TaVSn₂ in Imm2
functional: GAM
density of states within about 0.4 eV of the Fermi level: 0.718 states/eV per atom

AgRu₂ in P6₃/mmc
functional: optB88-vdW
volume: 15.3 Å³ per atom

Ba₂Sn₃O₈ in C2/m
functional: HISS
remark: without LO-TO splitting
top optical phonon: 662 cm⁻¹

MnHgSe₂ in R-3m
functional: AM05
remark: doubtful: it includes the strain energy of another functional's geometry
energy of formation: -0.31 eV per atom